Simulation summary

We ran DFT (PBEsol) on Nb3 Ni1 Pd2 Ti6 [#65] (remark: doubtful: it relaxed to a cell whose proportions differ from the given one's by over 8%) and found that its longitudinal sound velocity vl (polycrystalline) is 5.577 km s⁻¹, its transverse sound velocity vt of the polycrystalline aggregate is 2.723 km s⁻¹ and its Debye temperature from elastic constants is 364.2 K.

We ran BLYP on CaPbF6 (calcium hexafluoroplumbate(IV)) [#225] and found that its mean electronic dielectric constant ε∞ is 2.078, its orientationally averaged refractive index in the long-wavelength limit is 1.442 and its double refraction (ne − no) is 0.000.